We ran LAK on r²SCAN geometries on heavily aluminum-doped 3C-SiC (F-43m) with 1.56% carbon-site substitution (7.6×10²⁰ cm⁻³) (periodically repeated neutral dopants, lattice constants fixed at the undoped r2SCAN values, no SOC) (remark: not checked against measurements) and found that its calculated mean energy of the lowest majority-spin impurity band in the gap (above the valence band edge) is 0.90 eV, its calculated bottom of the lowest majority-spin impurity band in the gap (above the valence band edge) is 0.74 eV, its calculated top of the lowest majority-spin impurity band in the gap (above the valence band edge) is 1.33 eV, its occupation of the lowest in-gap majority-spin impurity band is 100 %, its share on Al of the lowest majority-spin impurity band in the gap is 21 % and its share on Al's neighbors of the lowest majority-spin impurity band in the gap is 32 %.
When aluminum-doped 4H-SiC (P6_3mc) containing 3.0×10²¹ cm⁻³ of substitutional Al_C (6.25% of that sublattice) (neutral impurity under periodic boundary conditions, hexagonal-layer site surrounded by 4 Si, site-symmetry group 3m, cell held at the undoped r2SCAN lattice, without spin-orbit coupling) is calculated with LAK on r²SCAN geometries (remark: not checked against measurements; another form is close in energy, and other methods may prefer it), the calculated mean energy of the lowest majority-spin impurity band in the gap (above the valence band edge) is 0.45 eV, the calculated bottom of the lowest majority-spin impurity band in the gap (above the valence band edge) is -0.27 eV, the calculated top of the lowest majority-spin impurity band in the gap (above the valence band edge) is 1.13 eV, the occupation of the lowest in-gap majority-spin impurity band is 100 %, the share on Al of the lowest majority-spin impurity band in the gap is 20 % and the share on Al's neighbors of the lowest majority-spin impurity band in the gap is 35 %.
When β-Ga2O3 (C2/m) with 4.17% Mo occupancy of the Ga sublattice (N_Mo = 1.6×10²¹ cm⁻³) (periodic supercell, dopant charge state q = 0, site next to 6 O, undoped r2SCAN cell parameters, SOC not included) is calculated with LAK on r²SCAN geometries (remark: not checked against measurements), the calculated mean energy of the lowest majority-spin impurity band in the gap (above the valence band edge) is 2.24 eV, the calculated bottom of the lowest majority-spin impurity band in the gap (above the valence band edge) is 2.20 eV, the calculated top of the lowest majority-spin impurity band in the gap (above the valence band edge) is 2.26 eV, the occupation of the lowest in-gap majority-spin impurity band is 100 %, the share on Mo of the lowest majority-spin impurity band in the gap is 82 % and the share on Mo's neighbors of the lowest majority-spin impurity band in the gap is 9 %.
We ran HSE06 on r²SCAN geometries on SnO2 (P42/mnm) heavily doped with Mo to 1.1×10²¹ cm⁻³ (4.17% substitution of Sn) (periodically repeated neutral dopants, lattice constants fixed at the undoped r2SCAN values, no SOC) (remark: not checked against measurements) and found that its calculated mean energy of the lowest majority-spin impurity band in the gap (above the valence band edge) is 1.34 eV, its calculated bottom of the lowest majority-spin impurity band in the gap (above the valence band edge) is 1.34 eV, its calculated top of the lowest majority-spin impurity band in the gap (above the valence band edge) is 1.35 eV, its occupation of the lowest in-gap majority-spin impurity band is 100 %, its share on Mo of the lowest majority-spin impurity band in the gap is 75 % and its share on Mo's neighbors of the lowest majority-spin impurity band in the gap is 9 %.
When 3C-SiC (F-43m) with Al on 3.7% of the C sites (1.8×10²¹ cm⁻³) (periodic array of neutral dopants, at the undoped r2SCAN lattice, no spin-orbit coupling) is calculated with LAK on r²SCAN geometries (remark: not checked against measurements; the valence band edge is ill-defined), the calculated mean energy of the lowest majority-spin impurity band in the gap (above the valence band edge) is 0.60 eV, the calculated bottom of the lowest majority-spin impurity band in the gap (above the valence band edge) is 0.15 eV, the calculated top of the lowest majority-spin impurity band in the gap (above the valence band edge) is 1.60 eV, the occupation of the lowest in-gap majority-spin impurity band is 100 %, the share on Al of the lowest majority-spin impurity band in the gap is 22 % and the share on Al's neighbors of the lowest majority-spin impurity band in the gap is 35 %.
When SnO2 (P42/mnm) heavily doped with Mo to 1.7×10²¹ cm⁻³ (6.25% substitution of Sn) (periodically repeated neutral dopants, lattice constants fixed at the undoped r2SCAN values, no SOC) is calculated with HSE06 on r²SCAN geometries (remark: not checked against measurements), the calculated mean energy of the lowest majority-spin impurity band in the gap (above the valence band edge) is 1.29 eV, the calculated bottom of the lowest majority-spin impurity band in the gap (above the valence band edge) is 1.20 eV, the calculated top of the lowest majority-spin impurity band in the gap (above the valence band edge) is 1.35 eV, the occupation of the lowest in-gap majority-spin impurity band is 100 %, the share on Mo of the lowest majority-spin impurity band in the gap is 75 % and the share on Mo's neighbors of the lowest majority-spin impurity band in the gap is 9 %.
We ran LAK on r²SCAN geometries on bismuth-doped 4H-SiC (P6_3mc) containing 1.3×10²¹ cm⁻³ of substitutional Bi_C (2.78% of that sublattice) (neutral impurity under periodic boundary conditions, hexagonal-layer site surrounded by 4 Si, site-symmetry group 3m, cell held at the undoped r2SCAN lattice, without spin-orbit coupling) (remark: not checked against measurements; another form is close in energy, and other methods may prefer it; its carriers are neither clearly free nor bound; the valence band edge is ill-defined) and found that its calculated mean energy of the lowest majority-spin impurity band in the gap (above the valence band edge) is 0.31 eV, its calculated bottom of the lowest majority-spin impurity band in the gap (above the valence band edge) is 0.05 eV, its calculated top of the lowest majority-spin impurity band in the gap (above the valence band edge) is 1.00 eV, its occupation of the lowest in-gap majority-spin impurity band is 100 %, its share on Bi of the lowest majority-spin impurity band in the gap is 29 % and its share on Bi's neighbors of the lowest majority-spin impurity band in the gap is 15 %.
We ran DFT (r2SCAN) on 4H-SiC (P63mc) with Bi on 6.25% of the C sites (3.0×10²¹ cm⁻³) (periodic array of neutral dopants, site beside 4 Si (hexagonal), at the undoped r2SCAN lattice, site symmetry 3m, no spin-orbit coupling) (remark: not checked against measurements; another form is close in energy, and other methods may prefer it; the valence band edge is ill-defined) and found that its calculated mean energy of the lowest majority-spin impurity band in the gap (above the valence band edge) is 0.30 eV, its calculated bottom of the lowest majority-spin impurity band in the gap (above the valence band edge) is -0.07 eV, its calculated top of the lowest majority-spin impurity band in the gap (above the valence band edge) is 0.79 eV, its occupation of the lowest in-gap majority-spin impurity band is 100 %, its share on Bi of the lowest majority-spin impurity band in the gap is 30 % and its share on Bi's neighbors of the lowest majority-spin impurity band in the gap is 18 %.
When 4H-SiC (P63mc) with In on 2.78% of the C sites (1.3×10²¹ cm⁻³) (periodic array of neutral dopants, site beside 4 Si (hexagonal), at the undoped r2SCAN lattice, site symmetry 3m, no spin-orbit coupling) is calculated with HSE06 on r²SCAN geometries (remark: not checked against measurements; another form is close in energy, and other methods may prefer it), the calculated mean energy of the lowest majority-spin impurity band in the gap (above the valence band edge) is 0.96 eV, the calculated bottom of the lowest majority-spin impurity band in the gap (above the valence band edge) is 0.87 eV, the calculated top of the lowest majority-spin impurity band in the gap (above the valence band edge) is 1.23 eV, the occupation of the lowest in-gap majority-spin impurity band is 100 %, the share on In of the lowest majority-spin impurity band in the gap is 34 % and the share on In's neighbors of the lowest majority-spin impurity band in the gap is 28 %.
When gallium-doped 4H-SiC (P6_3mc) containing 3.0×10²¹ cm⁻³ of substitutional Ga_C (6.25% of that sublattice) (neutral impurity under periodic boundary conditions, hexagonal-layer site surrounded by 4 Si, site-symmetry group 3m, cell held at the undoped r2SCAN lattice, without spin-orbit coupling) is calculated with HSE06 on r²SCAN geometries (remark: not checked against measurements; another form is close in energy, and other methods may prefer it; the valence band edge is ill-defined), the calculated mean energy of the lowest majority-spin impurity band in the gap (above the valence band edge) is 0.80 eV, the calculated bottom of the lowest majority-spin impurity band in the gap (above the valence band edge) is 0.44 eV, the calculated top of the lowest majority-spin impurity band in the gap (above the valence band edge) is 2.38 eV, the occupation of the lowest in-gap majority-spin impurity band is 94 %, the share on Ga of the lowest majority-spin impurity band in the gap is 33 % and the share on Ga's neighbors of the lowest majority-spin impurity band in the gap is 26 %.
When β-Ga2O3 (C2/m) with W on 4.17% of the Ga sites (1.6×10²¹ cm⁻³) (periodic array of neutral dopants, site beside 6 O, at the undoped r2SCAN lattice, site symmetry m, no spin-orbit coupling) is calculated with HSE06 on r²SCAN geometries (remark: not checked against measurements), the calculated mean energy of the lowest majority-spin impurity band in the gap (above the valence band edge) is 3.45 eV, the calculated bottom of the lowest majority-spin impurity band in the gap (above the valence band edge) is 3.39 eV, the calculated top of the lowest majority-spin impurity band in the gap (above the valence band edge) is 3.49 eV, the occupation of the lowest in-gap majority-spin impurity band is 100 %, the share on W of the lowest majority-spin impurity band in the gap is 80 % and the share on W's neighbors of the lowest majority-spin impurity band in the gap is 9 %.
We ran LAK on r²SCAN geometries on GaN (P63mc) with Si on 2.78% of the N sites (1.2×10²¹ cm⁻³) (periodic array of neutral dopants, at the undoped r2SCAN lattice, no spin-orbit coupling) (remark: not checked against measurements; the valence band edge is ill-defined) and found that its calculated mean energy of the lowest majority-spin impurity band in the gap (above the valence band edge) is 0.39 eV, its calculated bottom of the lowest majority-spin impurity band in the gap (above the valence band edge) is 0.16 eV, its calculated top of the lowest majority-spin impurity band in the gap (above the valence band edge) is 0.59 eV, its occupation of the lowest in-gap majority-spin impurity band is 100 %, its share on Si of the lowest majority-spin impurity band in the gap is 23 % and its share on Si's neighbors of the lowest majority-spin impurity band in the gap is 28 %.
We ran TASK on r²SCAN geometries on SnO2 (P42/mnm) with Mo on 3.12% of the Sn sites (8.6×10²⁰ cm⁻³) (periodic array of neutral dopants, at the undoped r2SCAN lattice, no spin-orbit coupling) (remark: not checked against measurements) and found that its calculated mean energy of the lowest majority-spin impurity band in the gap (above the valence band edge) is 1.62 eV, its calculated bottom of the lowest majority-spin impurity band in the gap (above the valence band edge) is 1.61 eV, its calculated top of the lowest majority-spin impurity band in the gap (above the valence band edge) is 1.62 eV, its occupation of the lowest in-gap majority-spin impurity band is 100 %, its share on Mo of the lowest majority-spin impurity band in the gap is 77 % and its share on Mo's neighbors of the lowest majority-spin impurity band in the gap is 8 %.
When β-Ga2O3 (C2/m) with 8.33% Nb occupancy of the Ga sublattice (N_Nb = 3.2×10²¹ cm⁻³) (charge-neutral periodic doping, site bonded to 6 oxygen atoms, cell fixed to the undoped r2SCAN lattice, dopant site symmetry m, no spin-orbit interaction) is calculated with HSE06 on r²SCAN geometries (remark: not checked against measurements), the calculated mean energy of the lowest majority-spin impurity band in the gap (above the valence band edge) is 3.82 eV, the calculated bottom of the lowest majority-spin impurity band in the gap (above the valence band edge) is 3.66 eV, the calculated top of the lowest majority-spin impurity band in the gap (above the valence band edge) is 3.90 eV, the occupation of the lowest in-gap majority-spin impurity band is 100 %, the share on Nb of the lowest majority-spin impurity band in the gap is 82 % and the share on Nb's neighbors of the lowest majority-spin impurity band in the gap is 9 %.
When heavily germanium-doped GaN (P63mc, 6.25% of the nitrogen replaced, 2.7×10²¹ dopant atoms/cm³) (periodically repeated neutral dopants, lattice constants fixed at the undoped r2SCAN values, no SOC) is calculated with HSE06 on r²SCAN geometries (remark: not checked against measurements; the valence band edge is ill-defined), the calculated mean energy of the lowest majority-spin impurity band in the gap (above the valence band edge) is 0.20 eV, the calculated bottom of the lowest majority-spin impurity band in the gap (above the valence band edge) is -0.08 eV, the calculated top of the lowest majority-spin impurity band in the gap (above the valence band edge) is 0.75 eV, the occupation of the lowest in-gap majority-spin impurity band is 100 %, the share on Ge of the lowest majority-spin impurity band in the gap is 31 % and the share on Ge's neighbors of the lowest majority-spin impurity band in the gap is 33 %.
When β-Ga2O3 (C2/m) with 8.33% Mo occupancy of the Ga sublattice (N_Mo = 3.2×10²¹ cm⁻³) (periodic supercell, dopant charge state q = 0, site next to 6 O, undoped r2SCAN cell parameters, SOC not included) is calculated with HSE06 on r²SCAN geometries (remark: not checked against measurements), the calculated mean energy of the lowest majority-spin impurity band in the gap (above the valence band edge) is 2.39 eV, the calculated bottom of the lowest majority-spin impurity band in the gap (above the valence band edge) is 2.23 eV, the calculated top of the lowest majority-spin impurity band in the gap (above the valence band edge) is 2.50 eV, the occupation of the lowest in-gap majority-spin impurity band is 100 %, the share on Mo of the lowest majority-spin impurity band in the gap is 81 % and the share on Mo's neighbors of the lowest majority-spin impurity band in the gap is 10 %.